First-principles data

Calculations on brookite titanium dioxide (-1.5% biaxial strain in the (001) plane) with GFN1-xTB (tight binding) yield a computed band-gap energy of 2.1 eV. When unstrained TiO2 (brookite, Pbca) is measured, the band gap is 3.0 eV. With DD-RSH-CAM, we obtain for ScBr2I (space group C2/m) a computed band-gap energy of 4.8 eV. Calculations on Pb2 S1 Te3 Zn2 (space group C2/m) with DFT (r2SCAN) yield a formation energy from the elements of -0.4 eV per atom. Calculations on C4 Hf1 Nb1 Ta1 Ti1 (space group P-1) (-2.4% biaxial strain in the (100) plane) with hybrid DFT (HSE06) yield a density of states within about 0.4 eV of the Fermi energy of 0.223 states/eV per atom, a strain energy of 27.37 meV per atom and an avg. in-plane stress (+ = tension) of -17.02 GPa. Calculations on N2 Si1 (space group Pa-3) (-2.4% uniaxial strain along [001]) with HSE12 yield a computed direct band gap of 7.843 eV. Calculations on Hf3 Ir6 Ti1 (space group Amm2) with PET-OMat-S (machine-learned potential) yield a V/N of 17 Å³ per atom. Calculations on Co1 Fe3 Ni5 Pt1 (space group Pm) with DFT (r2SCAN) yield a V/N of 12 Å³ per atom. With DFT (r2SCAN), we obtain for Pt3 Si3 Ti2 Zr1 (space group P3m1) (-1% biaxial strain in the (0001) plane) an effective mass of electrons of 0.50 m₀. Calculations on AlB2-type chromium diboride (space group P6/mmm) with OFR2 yield a computed band-gap energy of 0.0 eV. When CrB2 (P6/mmm) is measured, the band gap is 0 eV (a metal, no gap). With DFT (r2SCAN), we obtain for Hf1 In5 Pt1 (space group P4/mmm) a density of states within about 0.2 eV of the Fermi energy of 0.395 states/eV per atom, a shear modulus (VRH average) of 23.61 GPa, a polycrystalline Young's modulus (Hill) of 65.18 GPa, a single-crystal elastic constant C11 of 133.3 GPa, a single-crystal elastic constant C12 of 58.52 GPa and a single-crystal elastic constant C13 of 76.00 GPa. With HSE12s, we obtain for Al2 C3 V5 (space group R-3m) a computed band-gap energy of 0.0 eV. With AM05, we obtain for Cd3 Hg1 S4 (space group R3m) (+1% biaxial strain in the (11-20) plane) a strain energy of 1.472 meV per atom and an avg. in-plane stress (+ = tension) of 0.949 GPa. Calculations on Ba4 Br2 C2 Cl1 I1 N4 (space group P1) with DFT (r2SCAN) (remark: doubtful) yield a reciprocal of the direction-averaged inverse hole effective mass of 3.476 m₀. Calculations on Al4BPAs4 (space group Imm2) with TASK yield an effective mass of electrons of 0.33 m₀. With PET-OMat-S (machine-learned potential), we obtain for F6 In1 Na1 Sn1 (space group P312) (remark: without LO-TO splitting) an ω_max(Γ) of 503 1/cm. Calculations on Cs2 F3 I1 Pd1 (space group Amm2) with vdW-DF2 yield a V/N of 28 Å³ per atom.